Task: estimate the HSE06 on r²SCAN+rVV10 geometries result for brookite TiO2 with 1 Mg substituting for Ti and 1 O vacancy per 8 formula units (minimum-energy configuration among those examined, at zero applied stress) (remark: the same calculation in r2SCAN+rVV10 missed its lab check; these methods wrongly put other TiO2 phases below rutile; the brookite cell's phonons weren't tested).
Answer: E_rel (rutile reference) -66.2 meV per formula unit

Q: What does PBEsol give for boron-doped TiO2 anatase (2 B in place of titanium and 1 vacant oxygen site in 16 formula units) (minimum-energy configuration among those examined, at zero applied stress) (remark: the same calculation in r2SCAN+rVV10 missed its lab check; these methods wrongly put other TiO2 phases below rutile)?
A: The E_rel (rutile reference) is -20.4 meV per formula unit.

Task: estimate the r²SCAN+rVV10 result for (Mg, F)-codoped TiO2 in the α-PbO2 structure (1 Mg_Ti + 2 F_O in 16 f.u.) (minimum-energy configuration among those examined, at zero applied stress) (remark: this method missed its lab check; these methods wrongly put other TiO2 phases below rutile; the α-PbO2-type cell's phonons weren't tested).
Answer: E_rel (rutile reference) -17.8 meV per formula unit

Q: What does LDA give for an α-PbO2-type TiO2 supercell (12 formula units) containing 2 Nd on the Ti sublattice and 1 oxygen vacancy (minimum-energy configuration among those examined, at zero applied stress) (remark: the same calculation in r2SCAN+rVV10 missed its lab check; the rutile cell is partly reconstructed; the rutile cell can't hold a distortion that may lower it; the α-PbO2-type cell is partly reconstructed; these methods wrongly put other TiO2 phases below rutile; the α-PbO2-type cell's phonons weren't tested)?
A: The E_rel (rutile reference) is -99.6 meV per formula unit.

Task: estimate the LDA result for TiO2 in the α-PbO2 structure with 1 Ti replaced by Sn in a cell of 8 formula units (at equilibrium lattice parameters) (remark: the same calculation in r2SCAN+rVV10 missed its lab check; these methods wrongly put other TiO2 phases below rutile; the α-PbO2-type cell's phonons weren't tested).
Answer: E_rel (rutile reference) -35.6 meV per formula unit

Task: estimate the PBEsol result for bismuth-doped TiO2 anatase (2 Bi in place of titanium and 1 vacant oxygen site in 16 formula units) (minimum-energy configuration among those examined, at zero applied stress) (remark: the same calculation in r2SCAN+rVV10 missed its lab check; the rutile cell can't hold a distortion that may lower it; the anatase cell is partly reconstructed; these methods wrongly put other TiO2 phases below rutile).
Answer: E_rel (rutile reference) -60.1 meV per formula unit

Q: What does LDA give for α-PbO2-type TiO2 with 1 Mg for Ti and 1 O vacancy in 12 formula units (lowest arrangement found, stress-free) (remark: the same calculation in r2SCAN+rVV10 missed its lab check; these methods wrongly put other TiO2 phases below rutile; the α-PbO2-type cell's phonons weren't tested)?
A: The E_rel (rutile reference) is -12.7 meV per formula unit.

Q: What does LDA give for anatase TiO2:Ga,W (2 Ga and 1 W at Ti sites, 8-formula-unit cell) (minimum-energy configuration among those examined, at zero applied stress) (remark: the same calculation in r2SCAN+rVV10 missed its lab check; these methods wrongly put other TiO2 phases below rutile)?
A: The E_rel (rutile reference) is 14.1 meV per formula unit.

Q: What does HSE06 on r²SCAN+rVV10 geometries give for anatase TiO2:Mg,Ta (4 Mg and 8 Ta at Ti sites, 12-formula-unit cell) (minimum-energy configuration among those examined, at zero applied stress) (remark: the same calculation in r2SCAN+rVV10 missed its lab check; these methods wrongly put other TiO2 phases below rutile)?
A: The E_rel (rutile reference) is 23.1 meV per formula unit.

Task: estimate the HSE06 on r²SCAN+rVV10 geometries result for an α-PbO2-type TiO2 supercell of 8 formula units with 1 Ti replaced by Be and another 2 by Ta (minimum-energy configuration among those examined, at zero applied stress) (remark: the same calculation in r2SCAN+rVV10 missed its lab check; the rutile cell is partly reconstructed; the α-PbO2-type cell is partly reconstructed; these methods wrongly put other TiO2 phases below rutile; the α-PbO2-type cell's phonons weren't tested).
Answer: E_rel (rutile reference) 25.9 meV per formula unit

Q: What does LDA give for anatase TiO2 with 2 Dy for Ti and 1 O vacancy in 8 formula units (lowest arrangement found, stress-free) (remark: the same calculation in r2SCAN+rVV10 missed its lab check; the anatase cell is probably only metastable; the anatase cell is partly reconstructed; these methods wrongly put other TiO2 phases below rutile)?
A: The E_rel (rutile reference) is -86.7 meV per formula unit.

Task: estimate the LDA result for α-PbO2-type TiO2 with 1 Al for Ti and 1 V for Ti in 16 formula units (lowest arrangement found, stress-free) (remark: the same calculation in r2SCAN+rVV10 missed its lab check; these methods wrongly put other TiO2 phases below rutile; the α-PbO2-type cell's phonons weren't tested).
Answer: E_rel (rutile reference) -30.2 meV per formula unit

Q: What does LDA give for brookite TiO2:Zr (5 Zr_Ti in 8 f.u.) (one quasi-random structure, cell and atomic positions fully optimized) (remark: the same calculation in r2SCAN+rVV10 missed its lab check; these methods wrongly put other TiO2 phases below rutile; the brookite cell's phonons weren't tested)?
A: The E_rel (rutile reference) is -37.4 meV per formula unit.

Task: estimate the r²SCAN+rVV10 result for anatase TiO2 with 1 Pb for Ti and 1 O vacancy in 16 formula units (lowest arrangement found, stress-free) (remark: this method missed its lab check; the rutile cell is partly reconstructed; the rutile cell can't hold a distortion that may lower it; these methods wrongly put other TiO2 phases below rutile).
Answer: E_rel (rutile reference) -5.6 meV per formula unit

Task: estimate the PBEsol result for α-PbO2-type TiO2 with 1 Ca for Ti and 2 Ta for Ti in 8 formula units (lowest arrangement found, stress-free) (remark: the same calculation in r2SCAN+rVV10 missed its lab check; functionals give different forms of the α-PbO2-type cell; these methods wrongly put other TiO2 phases below rutile; the α-PbO2-type cell's phonons weren't tested).
Answer: E_rel (rutile reference) -41.4 meV per formula unit

Task: estimate the PBEsol result for an α-PbO2-type TiO2 supercell (8 formula units) containing 2 Al on the Ti sublattice and 1 oxygen vacancy (minimum-energy configuration among those examined, at zero applied stress) (remark: the same calculation in r2SCAN+rVV10 missed its lab check; a lower form of the rutile cell exists; a lower form of the α-PbO2-type cell exists; these methods wrongly put other TiO2 phases below rutile; the α-PbO2-type cell's phonons weren't tested).
Answer: E_rel (rutile reference) 17.4 meV per formula unit

Task: estimate the LDA result for lanthanum-doped TiO2 anatase (2 La in place of titanium and 1 vacant oxygen site in 16 formula units) (minimum-energy configuration among those examined, at zero applied stress) (remark: the same calculation in r2SCAN+rVV10 missed its lab check; the rutile cell is partly reconstructed; the rutile cell can't hold a distortion that may lower it; the anatase cell is partly reconstructed; these methods wrongly put other TiO2 phases below rutile).
Answer: E_rel (rutile reference) -59.5 meV per formula unit

Task: estimate the HSE06 on r²SCAN+rVV10 geometries result for (Ba, F)-codoped TiO2 in the α-PbO2 structure (1 Ba_Ti + 2 F_O in 8 f.u.) (minimum-energy configuration among those examined, at zero applied stress) (remark: the same calculation in r2SCAN+rVV10 missed its lab check; the rutile cell is partly reconstructed; the α-PbO2-type cell is partly reconstructed; these methods wrongly put other TiO2 phases below rutile; the α-PbO2-type cell's phonons weren't tested).
Answer: E_rel (rutile reference) -36.8 meV per formula unit

Task: estimate the PBEsol result for brookite TiO2 with 2 La substituting for Ti and 1 O vacancy per 8 formula units (minimum-energy configuration among those examined, at zero applied stress) (remark: the same calculation in r2SCAN+rVV10 missed its lab check; the rutile cell is probably only metastable; the rutile cell is partly reconstructed; the brookite cell is probably only metastable; the brookite cell is partly reconstructed; these methods wrongly put other TiO2 phases below rutile; the brookite cell's phonons weren't tested).
Answer: E_rel (rutile reference) -121.7 meV per formula unit

Q: What does r²SCAN+rVV10 give for anatase TiO2 with 1 Ce for Ti in 8 formula units (stress-free) (remark: this method missed its lab check; these methods wrongly put other TiO2 phases below rutile)?
A: The E_rel (rutile reference) is -3.2 meV per formula unit.

Q: What does r²SCAN+rVV10 give for anatase TiO2:La,Ta (1 La and 1 Ta at Ti sites, 16-formula-unit cell) (minimum-energy configuration among those examined, at zero applied stress) (remark: this method missed its lab check; the rutile cell is partly reconstructed; the rutile cell can't hold a distortion that may lower it; these methods wrongly put other TiO2 phases below rutile)?
A: The E_rel (rutile reference) is 0.8 meV per formula unit.

Q: What does PBEsol give for La-doped anatase TiO2 with 1 La on the Ti sublattice and 1 H at interstitial sites per 16 f.u. (minimum-energy configuration among those examined, at zero applied stress) (remark: the same calculation in r2SCAN+rVV10 missed its lab check; the rutile cell is partly reconstructed; the rutile cell can't hold a distortion that may lower it; these methods wrongly put other TiO2 phases below rutile)?
A: The E_rel (rutile reference) is -58.8 meV per formula unit.

Task: estimate the r²SCAN+rVV10 result for anatase TiO2:Be,Sb (1 Be and 2 Sb at Ti sites, 8-formula-unit cell) (minimum-energy configuration among those examined, at zero applied stress) (remark: this method missed its lab check; the rutile cell is partly reconstructed; these methods wrongly put other TiO2 phases below rutile).
Answer: E_rel (rutile reference) 122.1 meV per formula unit

Task: estimate the HSE06 on r²SCAN+rVV10 geometries result for brookite TiO2:Te (2 Te_Ti in 8 f.u.) (one quasi-random structure, cell and atomic positions fully optimized) (remark: the same calculation in r2SCAN+rVV10 missed its lab check; these methods wrongly put other TiO2 phases below rutile; the brookite cell's phonons weren't tested).
Answer: E_rel (rutile reference) -60.9 meV per formula unit